First-principles data

Co(0001) (clean surface), dimethylbis(methylcyclopentadienyl)hafnium adsorbed, 1.47 nm² periodic slab model by r²SCAN+rVV10 => shortest distance from the molecule's Hf to the surface's Co 2.75 Å, shortest distance from the molecule's C to the surface's Co 2.07 Å, elongation of the molecule's most stretched Hf-C bond on adsorption 19 %, net Bader charge of the adsorbed molecule -0.12 e
(110) face of silicon in which every outermost atom carries one hydrogen atom, reaction Si-H* + GeCl4 → Si-Cl* + GeHCl3, 1.25 nm² periodic slab model by HSE06-D3(BJ)//r²SCAN+rVV10 (remark: not checked against measurements) => reaction energy (from the separated reactants to the adsorbed products) -0.88 eV, reaction energy (from the separated reactants to the separated products) -0.44 eV, desorption energy of the gaseous product 0.44 eV
Ru(0001), with a quarter layer of O in hcp hollows (2×2), reaction Hf(MeCp)2Me(OMe) → Hf(MeCp)2Me* + OMe* (Hf(MeCp)2Me(OMe) = methoxo(methyl)bis(methylcyclopentadienyl)hafnium), 1.01 nm² cell by optB88-vdW//r²SCAN+rVV10 (remark: not checked against measurements) => reaction energy (from the separated reactants to the adsorbed products) -1.70 eV
amorphous SiO2 with 4.1 OH per nm², reaction O-H* + Ta(NtBu)(NMe2)3 → O-Ta(NHtBu)(NMe2)3* (Ta(NtBu)(NMe2)3 = (tert-butylimido)tris(dimethylamido)tantalum) at a full inhibitor layer of (dimethylamino)trimethylsilane (bound by SiMe3(NMe2) + H* → SiC3H9* + C2H7N; 2.8 per nm²), 1.45 nm² cell, gas at 10 Pa by transition-state theory on r²SCAN+rVV10 (remark: not checked against measurements; one patch of a glass that a learned potential made; the product can fall back, so it assumes a further step that takes 1 s; the slab has a lower form; with estimated vibrations) => log10 of the net rate per site in s⁻¹, ignoring competing reactions (150 °C) -31.0, log10 of the net rate per site in s⁻¹, ignoring competing reactions (250 °C) -28.4, log10 of the net rate per site in s⁻¹, ignoring competing reactions (350 °C) -26.6
bare Cu(111), reaction C6H9* + H2 → BuCCH + H* at a full inhibitor layer of 1-hexyne (bound by BuCCH → C6H9* + ½ H2; 6.1 per nm²), 1.48 nm² cell, gas at 10 Pa by transition-state theory on r²SCAN+rVV10 (remark: this method missed its lab check on layers' densities and losses; a higher saddle may lie on the way; a lower path may exist) => log10 of the reverse rate constant in s⁻¹ (250 °C) -0.2, log10 of the reaction probability per collision (250 °C) -14.3
W(110) (clean surface), reaction SiMe2(tBu)(NMe2) → C8H20NSi* + H* (by C-H scission; SiMe2(tBu)(NMe2) = (tert-butyl)(dimethylamino)dimethylsilane), 1.13 nm² periodic slab model by r²SCAN+rVV10 (remark: not checked against measurements) => reaction energy (from the separated reactants to the adsorbed products, with the surface annealed) -2.43 eV
native cobalt oxide, modelled as wurtzite CoO(0001) with 5.7 bridging OH/nm², reaction C2H5O* → C2H4O + H* at a full inhibitor layer of ethanol (bound by EtOH + OH* → C2H5O* + H2O; 5.7 per nm²), 1.40 nm² periodic slab model by HSE06-D3(BJ)//r²SCAN+rVV10 (remark: r2SCAN+rVV10 missed its lab check on layers' densities and losses; an unconfirmed saddle; the saddle may be that of another motion) => activation barrier 1.31 eV
amorphous Si₃N₄ with 4.3 × 10¹⁴ F/cm² and 4.3 × 10¹⁴ NH/cm², reaction Mo(PhEt)2 → Mo(PhEt)* + PhEt (Mo(PhEt)2 = bis(ethylbenzene)molybdenum), 1.16 nm² supercell, gas pressure 10 Pa by transition-state theory on optB88-vdW//r²SCAN+rVV10 (remark: r2SCAN+rVV10 missed its lab check on sticking probabilities; a lower path may exist; a structure isn't fully relaxed; an upper limit; from a constrained structure, not a true saddle; its edge-sharing tetrahedra may be unusually reactive; one patch of a glass that a learned potential made; the slab has a lower form; with estimated vibrations) => log10 of the reaction probability per collision (250 °C) -15.9
amorphous HfO2 with 6.7 OH per nm², reaction [C6H6N]* + HfCpCl3 → Cl* + [C6H6N]Hf(C5H5)Cl2 (HfCpCl3 = trichloro(cyclopentadienyl)hafnium) at a full inhibitor layer of aniline (bound by aniline + OH* → C6H6N* + H2O; 4.2 per nm²), 1.19 nm² cell, gas at 10 Pa by transition-state theory on rev-vdW-DF2//r²SCAN+rVV10 (remark: not checked against measurements; one patch of a glass that a learned potential made; with estimated vibrations) => Arrhenius activation energy of the reaction from the adsorbed state (250 °C) 1.42 eV, log10 of the rate constant of the reaction from the adsorbed state in s⁻¹ (250 °C) -2.5, log10 of the reverse rate constant in s⁻¹ (250 °C) -2.2, log10 of the reaction probability per collision (250 °C) -16.2
amorphous MoO3 with 4.1 OH per nm² (a model of molybdenum's native oxide), H2 adsorbed on a full inhibitor layer of 3-hexyne (bound by hexyne + H* → C6H11*; 2.7 per nm²), 1.46 nm² cell, gas at 10 Pa by transition-state theory on rev-vdW-DF2//r²SCAN+rVV10 (remark: r2SCAN+rVV10 missed its lab check on layers' densities and losses; one patch of a glass that a learned potential made) => log10 of the equilibrium fractional coverage by the intact molecule, ignoring reactions (250 °C) -8.6
amorphous Ta2O5 with 4.7 OH per nm², carrying the product of O-H* + Ru(dmpd)2 → O-Ru(dmpd)* + Hdmpd, reaction Ru(dmpd)* + H2 → RuH* + Hdmpd, 1.27 nm² cell by rev-vdW-DF2//r²SCAN+rVV10 (remark: not checked against measurements; one patch of a glass that a learned potential made; the precursor's own reaction is doubtful; the reference surface relaxed to a lower form; the saddle covers only part of the step; the slab has a lower form) => activation barrier (from the adsorbed state) 0.22 eV, transition-state energy (relative to the separated reactants) -0.13 eV
TiN(111), with a full layer of O in the places of the next N, and H on one O in three, reaction CoCp(CO)2 → Co(C5H5)(CO)* + CO (CoCp(CO)2 = dicarbonyl(cyclopentadienyl)cobalt), 0.93 nm² cell by rev-vdW-DF2//r²SCAN+rVV10 (remark: not checked against measurements; a structure isn't fully relaxed) => reaction energy (from the separated reactants to the adsorbed products) 0.97 eV, desorption energy of the gaseous product 0.23 eV
bare Mo(110), reaction Mo(CO)6 → Mo(CO)5* + CO* at a full inhibitor layer of iodoethane (bound by EtI → C2H5* + I*; 2.6 per nm²), less one molecule per cell,, 1.54 nm² cell by optB88-vdW//r²SCAN+rVV10 (remark: not checked against measurements; from a constrained structure, not a true saddle; other bonds change too; the inhibitors move aside, over an unknown barrier; the top is only an upper limit; the top may be a constrained point on the way into the layer) => transition-state energy (relative to the separated reactants) -1.16 eV, shift of the transition-state energy by the inhibitor (inhibited less uninhibited surface, each at its best site) 3.16 eV
hydrogen-passivated Si₀.₅Ge₀.₅(100)-(2×1) surface with a single H on every dimer atom, reaction Si-H* + Hf(NEtMe)4 → Si-Hf(NEtMe)3* + HNEtMe (Hf(NEtMe)4 = tetrakis(ethylmethylamido)hafnium), 1.22 nm² periodic slab model by rev-vdW-DF2//r²SCAN+rVV10 (remark: r2SCAN+rVV10 missed its lab check on barriers; crowded by its periodic images; one random arrangement of the alloy) => activation barrier (from the adsorbed state) 0.54 eV
bare CoSi₂(111) with the surface stacking sequence Si/Co/Si, tricarbonyl(trimethylenemethane)ruthenium adsorbed on a full inhibitor layer of (dimethylamino)trimethylsilane (bound by SiMe3(NMe2) → SiC5H14N* + H*; 2.7 per nm²), 1.10 nm² periodic slab model by optB88-vdW//r²SCAN+rVV10 (remark: not checked against measurements) => molecular adsorption energy (negative if bound) -0.66 eV
Ge(100)-(2×1):H with one H per dimer atom, reaction Ge-H* + B2H6 → Ge-B2H5* + H2, 1.28 nm² supercell, gas pressure 10 Pa by transition-state theory on r²SCAN+rVV10 (remark: not checked against measurements; other bonds change too) => log10 of the prefactor of desorption of the gaseous product in s⁻¹ (250 °C) 12.0, log10 of the rate constant of desorption of the gaseous product in s⁻¹ (250 °C) 12.4
hydroxylated m-ZrO₂(1̄11) with 4.5 × 10¹⁴ bridging OH/cm², reaction C2H5O* + H2O → EtOH + OH* at a full inhibitor layer of ethanol (bound by EtOH + OH* → C2H5O* + H2O; 4.5 per nm²), 1.33 nm² supercell, gas pressure 10 Pa by transition-state theory on rev-vdW-DF2//r²SCAN+rVV10 (remark: r2SCAN+rVV10 missed its lab check on layers' densities and losses; a lower path may exist) => Arrhenius activation energy of the reaction from the adsorbed state (250 °C) 0.77 eV, log10 of the rate constant of the reaction from the adsorbed state in s⁻¹ (250 °C) 5.5, log10 of the reaction probability per collision (250 °C) -1.9
amorphous Al2O3 with 7.2 OH per nm², carrying the product of O-H* + RuCpEt(CO)2 → O-RuEt(CO)2* + CpH, reaction RuEt(CO)2* + H2 → RuH(CO)2* + C2H6, 1.11 nm² supercell, gas pressure 10 Pa by transition-state theory on optB88-vdW//r²SCAN+rVV10 (remark: not checked against measurements; a higher saddle may lie on the way; one patch of a glass that a learned potential made; the precursor's own reaction is doubtful; the slab has a lower form) => log10 of the net rate per site in s⁻¹, ignoring competing reactions (150 °C) -5.8, log10 of the net rate per site in s⁻¹, ignoring competing reactions (250 °C) -4.2, log10 of the net rate per site in s⁻¹, ignoring competing reactions (350 °C) -3.2, log10 of the net rate per site in s⁻¹, ignoring competing reactions (450 °C) -2.4
Si0.5Ge0.5(100)-(2×1), with one H on each dimer atom versus methylated amorphous SiO2 (a model of SiOCH), with 2.8 Si-CH3 and 1.4 OH per nm², initial uptake of tricarbonyl(2,3-dimethylbutadiene)ruthenium with no inhibitor, at 10 Pa precursor by transition-state theory on optB88-vdW//r²SCAN+rVV10 (no better than guessing on published processes) (remark: r2SCAN+rVV10 missed its lab check on sticking probabilities; first steps on ideal surfaces, not a film's selectivity; one patch of a glass that a learned potential made; the slab may have a lower form; this approach missed its lab check on selectivity; uptake on H-terminated SiGe may be too low; uptake on SiOCH may be too low) => log10 of the uptake rate on H-terminated SiGe over that on SiOCH (150 °C) -2.6
hydroxylated h-La₂O₃(0001) with 10.0 OH nm⁻², reaction O-H* + MoCl5 → O-MoCl4* + HCl at a full inhibitor layer of aniline (bound by aniline + OH* → C6H6N* + H2O; 3.3 per nm²), 1.20 nm² periodic slab model by HSE06-D3(BJ)//r²SCAN+rVV10 (remark: not checked against measurements; a surface atom is drawn up, over an unknown barrier; other bonds change too; the reference layer relaxed to a lower form; the slab has a lower form; the surface has many forms, and lower ones may exist) => reaction energy (from the separated reactants to the separated products) -0.91 eV
disordered RuO₂ adlayer on Ru(0001) with surface OH coverage of 3.8 per nm² (model of native RuOx on Ru), reaction C2H3O2* → CH3* + CO2 at a full inhibitor layer of acetic acid (bound by AcOH + OH* → C2H3O2* + H2O; 3.8 per nm²), 1.57 nm² periodic slab model by RPBE//r²SCAN+rVV10 (remark: r2SCAN+rVV10 missed its lab check on layers' densities and losses; a higher saddle may lie on the way; a structure isn't fully relaxed; its electronic state is in doubt; one patch of a glass that a learned potential made) => activation barrier 1.31 eV
amorphous WO3 with 4.1 OH per nm² (a model of tungsten's native oxide), carrying the product of O-H* + Ru(EtCp)(dmpd) → O-Ru(EtCp)* + Hdmpd, H2 adsorbed, 1.46 nm² periodic slab model by transition-state theory on HSE06-D3(BJ)//r²SCAN+rVV10 (remark: not checked against measurements; one patch of a glass that a learned potential made; the precursor's own reaction is doubtful) => Arrhenius activation energy of molecular desorption (250 °C) 0.38 eV, log10 of the rate constant of molecular desorption in s⁻¹ (150 °C) 10.9, log10 of the rate constant of molecular desorption in s⁻¹ (250 °C) 11.7, log10 of the rate constant of molecular desorption in s⁻¹ (350 °C) 12.3, log10 of the rate constant of molecular desorption in s⁻¹ (450 °C) 12.7
bare Mo(110) vs. bare amorphous Al₂O₃, initial uptake of bis(ethylbenzene)molybdenum with no inhibitor, at 10 Pa precursor by transition-state theory on r²SCAN+rVV10 (no better than guessing on published processes) (remark: this method missed its lab check on sticking probabilities; first steps on ideal surfaces, not a film's selectivity; one patch of a glass that a learned potential made; this approach missed its lab check on selectivity; uptake on Mo(110) may be too high; uptake on bare Al2O3 is rough) => log10 of the uptake rate on Mo(110) over that on bare Al2O3 (350 °C) 6.3